DFT results

amorphous In-Ga-Zn oxide (In:Ga:Zn = 4:1:1), H atom (neighbours Ga at 1.72 Å (which has 2 O), In at 2.07 Å (5 O), In at 2.34 Å (5 O); nearest O at 2.58 and 2.86 Å) at an O vacancy holding one H (charge 0; as H on metal; the missing O was bonded to 3 In; nearest metals Ga at 2.0 Å, In at 2.3 Å, In at 2.3 Å, In at 2.6 Å and In at 3.7 Å); LAK on r2SCAN geometries (remark: a learned potential made the glass; the structure isn't a minimum in HSE06; it may ionize in a larger cell; this form is never the stable one in HSE06); s-orbital spin population in the atom's PAW sphere: 0.022 electrons
a-InGaZnO (In:Ga:Zn = 1:2:1), O atom (bonded to 1 In, 2 Ga and 1 Zn; 3.01 Å from the defect) at an O vacancy holding one H (charge -1; as H on metal; the missing O was bonded to 1 In and 2 Ga; nearest metals Ga at 1.9 Å, Ga at 1.9 Å, Zn at 3.0 Å, Ga at 3.1 Å and Ga at 3.2 Å); r2SCAN meta-GGA (remark: not checked against measurements; a learned potential made the glass; it may ionize in a larger cell; metals trap two of the electrons, and in HSE06 such forms are almost never as stable as charge +1; includes a lasting rearrangement of the glass; without the cell's charged background, about 0.2 eV higher per unit of positive charge; with the core hole its sign may differ); initial-state O 1s core-level shift (CLS) from the mean O binding energy in the defect-free film: 0.88 eV; initial-state O 1s core-level binding energy shift relative to the same atom in the defect-free structure: 0.08 eV
hydroxylated monoclinic HfO2(-111), with 2.3 terminal OH and 2.3 bridging OH per nm², band of the antisymmetric Hf-O stretch of O bonded to three Hf (mixed with the skeletal bend at Hf bonded to seven O; antisymmetric Hf-O stretch of O bonded to two Hf; one mode per cell) at the reacting site before the step (O)2HfCl2* + H2O → (O)2HfCl(OH)* + HCl (earlier: HfCl4 binds at O-H and loses Cl as HCl, then the grafted group loses Cl as HCl to another O-H), 1.3 nm² cell; GGA-PBEsol (remark: not checked against measurements; less sure, as it couples to atoms that were held; rough, from few k-points); per-cell infrared absorption intensity summed over x and y in the surface plane: 570 km/mol
a (111) superlattice of rock-salt SrO and BaO, 2 and 2 cation planes in turn, stress-free, space group R-3m; DFT-LDA (remark: not checked against measurements); calculated bandgap energy: 2.17 eV
diamond-cubic Ge (Fd-3m), Bi on Ge's site next to S on Ge's site, net spin 0 μB at charge +1 and 1 μB at charge 0; HSE06 hybrid DFT (remark: it has rearranged away from the named sites; one charge is never the lowest (negative U); the carrier changes its orbital on the way; from an extrapolated curve; such barriers missed their lab check, and real ones can be far lower); classical electron capture barrier at charge +1 from the configuration coordinate diagram: 0.02 eV; Marcus barrier for electron capture in charge state +1: 0.03 eV; classical h⁺ capture barrier (CCD curve crossing, q_initial = 0): 0.09 eV; activation barrier for capture of a hole at charge 0, Marcus model: 0.18 eV
reaction Rh(hfac)(CO)2* → Rh(CO)2* + hfac* on Rh(111) precovered with 7.6 O per nm², 1.57 nm² cell, hfac: hexafluoroacetylacetonate; harmonic transition-state theory on r2SCAN+rVV10//rev-vdW-DF2 (remark: the same calculation in rev-vdW-DF2 missed its lab check on clean surfaces' barriers; the layer has a lower arrangement that the search missed; the barrier may be too high, as the path starts above the reactants' lowest state; the layer rearranges into a higher form than its reference, and a lower one may exist; the search may have missed a lower arrangement of the layer; the slab's lower magnetic state isn't used; may be too fast, as any rise to the separated fragments isn't counted); log10 of the reactive sticking probability at 300 °C, assuming no blocking by the layer: -6.5
beta-gallium oxide (C2/m), C_{O}-V_{O} associate, 4-fold Ga-coordinated O site (mean distance 2.01 Å) and 3-fold Ga-coordinated O site (mean distance 1.87 Å), total magnetic moment 1 μB for q = -1 and 0 μB for q = -2, metastable configuration for q = -1; HSE06 hybrid DFT (remark: one charge is never the lowest (negative U)); (−/2−) CTL above the VBM: 3.10 eV; (−/2−) CTL below the CBM: 1.11 eV
short-circuited capacitor of tetragonal P4mm PbZr₀.₅Ti₀.₅O₃(001) with Co-terminated CoAl(001) electrodes, 17 cation planes thick, ending in (Zr,Ti)O2, ordered alloy, CsCl-type CoAl strained to fit the film, abrupt single-domain model, planes counted from the interface that the polarization points away from; r2SCAN+rVV10 (remark: not checked against measurements); local cation–anion polar displacement normal to the interface at cation plane 7: 0.32 Å; local cation–anion polar displacement normal to the interface at cation plane 8: 0.42 Å; local cation–anion polar displacement normal to the interface at cation plane 9: 0.32 Å; local cation–anion polar displacement normal to the interface at cation plane 10: 0.42 Å; local cation–anion polar displacement normal to the interface at cation plane 11: 0.32 Å; local cation–anion polar displacement normal to the interface at cation plane 12: 0.42 Å
cubic InAl₃P₄ (P4̄3m), Moᵢ center, chemically ordered alloy; DD-RSH-CAM (remark: a lower state may be missing; this method missed its lab check on levels); 300 K emission peak width (FWHM) for capture of a VBM hole by the 0 charge state: 0.25 eV
reaction Al(acac)Cl2* → AlCl2* + acac* on Al/Cu-terminated η2-CuAl(001) (axes b < c < a), acac: acetylacetonate; rev-vdW-DF2 (remark: the saddle has no imaginary mode on a rigid slab; the barrier may be too low, as DFT didn't follow the whole path); r(Al···O) of the scissile bond in the transition structure: 2.85 Å; net Bader charge of the adsorbate at the transition state: -2.11 e; ZPE correction to the forward barrier: -0.04 eV
NH₂ adsorbed on H-terminated diamond(111) (one H per surface C), coverage 1.14 per nm², reacted: NH3 (with H from the surface, unbound); HSE06-D3//r2SCAN+rVV10 (remark: not checked against measurements; other products may be lower); reactive adsorption energy relative to the gas-phase molecule (negative = exothermic): -0.63 eV
single Zn adatom at a close-packed step of Ta(110); transition-state theory on RPBE with PBEsol's prefactor (remark: the same calculation in r2SCAN+rVV10 missed its lab check on barriers; only a scale, as the barrier is under 3 kT); k_terrace per path for hopping (T = 400 °C): 1.1e+11 s⁻¹